Computed values

| Crystal | Symmetry | Theory | E_f [eV/atom] |
|---|---|---|---|
| PbBi3Fe3TiO12 | R3 | HSE06 | -1.6 |